DFT results

Q: What does HSE06 on r2SCAN geometries give for an O atom (bonded to 1 In and 2 Ga; 3.92 Å from the defect) at interstitial H (charge -1; as a hydroxyl; nearest metals Ga at 2.6 Å, Ga at 2.6 Å, Ga at 2.7 Å, Ga at 2.8 Å and Ga at 3.0 Å) in amorphous In-Ga oxide (In:Ga = 1:5) (remark: such values missed their lab check; a learned potential made the glass; metals trap two of the electrons, and in HSE06 such forms are almost never as stable as charge +1; includes a lasting rearrangement of the glass)?
A: The electric quadrupole coupling constant C_Q of the O-17 nucleus is 5.06 MHz.

Task: estimate the r²SCAN result for an O atom (bonded to 2 Ga and 1 Zn; 3.30 Å from the defect) at an O vacancy (charge 0; the missing O was bonded to 2 In and 2 Ga; nearest metals Ga at 1.8 Å, In at 1.9 Å, Ga at 2.4 Å, In at 2.6 Å and Ga at 3.4 Å) in amorphous InGaZnO4 of low density (5.53 g/cm³) (remark: such values missed their lab check; a learned potential made the glass).
Answer: electric quadrupole coupling constant C_Q of the O-17 nucleus 4.53 MHz and electric-field-gradient (EFG) asymmetry η 0.58

Q: What does r2SCAN with semicore states give for an O atom (bonded to 2 In, 1 Ga and 1 Zn at 1.99 to 2.50 Å) in a-InGaZnO (In:Ga:Zn = 3:1:1) (pristine, quenched model 6) (remark: such values missed their lab check; a learned potential made the glass)?
A: The electric quadrupole coupling constant C_Q of the O-17 nucleus is -2.20 MHz.

Task: estimate the LAK on r2SCAN geometries result for an O atom (bonded to 2 Ga and 1 Zn at 1.85 to 1.98 Å) in amorphous In-Ga-Zn oxide (In:Ga:Zn = 2:3:1) (defect-free, quenched sample 4) (remark: such values missed their lab check; a learned potential made the glass).
Answer: electric quadrupole coupling constant C_Q of the O-17 nucleus 5.29 MHz